Calculated properties

At the r²SCAN+rVV10 level, Ca3LiSn3 (C2/m) shows a formation energy of -0.7 eV per atom. According to DFT-r2SCAN, Sr6CdHf(BO3)6 (R-3) has a magnetic moment of 0.0 μB per atom. At the r²SCAN+rVV10 level, CrMgO4 (Cmcm) shows a density of 3.28 g/cm³, an energy above competing phases of -100 meV/atom and a cohesive energy of 5.14 eV/atom. At the r²SCAN+rVV10 level, Cd8Hg3RuTe12 (011) (P1) shows a surface energy of 0.4 J/m². According to DFT-r2SCAN, BaO6Ta2 (Pmc2_1) (remark: no self-trapped carrier was found) has an electron self-trapping energy of 0.00 eV. At the r²SCAN+U level, pyrochlore O7Ti2Y2 (Fd-3m) shows a magnetic moment of 0.0 μB per atom. According to DFT-HSE06, CoLaN3 (C2/m) has a calculated least direct gap of 1.81 eV and a calculated band gap with spin-orbit coupling of 1.36 eV. At the DFT-r2SCAN level, AuScS2 (R-3m) shows a volume of 23 Å³ per atom. According to DFT-HSE06, Ag2HgSiSeS3 (Cm) has a calculated least direct gap of 1.54 eV, a density of 5.50 g/cm³ and an energy above competing phases of 26 meV/atom. According to DFT-r2SCAN, Ge2Pt7Zn (I4/mmm) has a density of 16.49 g/cm³, an energy above competing phases of 7 meV/atom, a cohesive energy of 5.30 eV/atom and a states at Fermi level of 0.47 per eV per atom. According to r²SCAN+U+rVV10, GeNi4O8Ti (F-43m) has a calculated least direct gap of 3.12 eV and a calculated band gap with spin-orbit coupling of 3.11 eV. At the DFT-r2SCAN level, AlCuHg2S4 (I-42m) shows a density of 5.89 g/cm³ and a cohesive energy of 3.09 eV/atom. At the DFT-r2SCAN level, the (10-17) surface of LiSnTe2 (R-3m) shows a surface energy of 0.3 J/m². According to PBE0, Sm2As4O9 (P-1) (remark: 4f levels left out) has a calculated least direct gap of 5.39 eV. According to DFT-r2SCAN, β-CNb2 has a formation energy of -0.6 eV per atom. When CNb2 (Co2N type) is measured, the formation enthalpy is -44.5 kcal/mol (298 K). According to DFT-r2SCAN, AlHfTi (10-11) (P-3m1) has a surface energy of 2.0 J/m². At the DFT-r2SCAN level, CaNi9Si2 (I4_1/amd) shows a magnetic moment of 0.0 μB per atom. According to DFT-r2SCAN, Ba3Bi2O6 (100) (I4/mmm) has a surface energy of 0.4 J/m². According to DD-RSH-CAM, as a correction to r²SCAN+rVV10, wurtzite MgSe (10-10) has an electron affinity by DD-RSH-CAM of 2.70 eV and an ionisation energy by DD-RSH-CAM at the most stable face of 7.44 eV. According to r²SCAN+U, CoLi2O10Si4 (P2_12_12_1) has a density of 2.49 g/cm³ and an energy above competing phases of 61 meV/atom. According to DFT-r2SCAN, Ga2Hf3Ta (110) (Fmm2) has a work function of 3.8 eV. According to DFT-HSE06, Bi2S2Se (Pnma) has a calculated band gap of 1.9 eV. According to DFT-r2SCAN, Al4Ba6O15Y2 (P2/c) has a formation energy of -3.3 eV per atom. According to HSE06+D3, chalcopyrite CdP2Sn (I-42d) has a calculated least direct gap of 1.38 eV, a calculated band gap with spin-orbit coupling of 1.37 eV, a density of 4.97 g/cm³ and an energy above competing phases of -31 meV/atom. In experiments on it, the band gap is 1.17 eV (chalcopyrite, direct, lowest interband transition A) and the density is 4.86 g/cm³ (chalcopyrite, from lattice constants).